First-principles data

r²SCAN run on amorphous In-Ga oxide (In:Ga = 1:5), O atom (bonded to 3 Ga; 3.03 Å from the defect) at an O vacancy holding one H (charge +1; as H on metal; the missing O was bonded to 3 Ga; nearest metals Ga at 1.9 Å, Ga at 2.2 Å, Ga at 2.5 Å, Ga at 3.4 Å and Ga at 3.4 Å) (remark: such values missed their lab check; a learned potential made the glass; includes a lasting rearrangement of the glass) finished: ¹⁷O quadrupolar coupling constant C_Q = 4.89 MHz, EFG asymmetry parameter η = 0.46
HSE06 on r²SCAN geometries run on amorphous Ga-Zn oxide (Ga:Zn = 1:1), O atom (bonded to 2 Ga and 1 Zn; 2.50 Å from the defect) at interstitial H (charge -1; as H on metal; nearest metals Zn at 1.7 Å, Zn at 1.7 Å, Zn at 2.8 Å, Zn at 3.1 Å and Ga at 3.2 Å) (remark: such values missed their lab check; a learned potential made the glass; usually not the lowest form at this charge) finished: ¹⁷O quadrupolar coupling constant C_Q = 5.63 MHz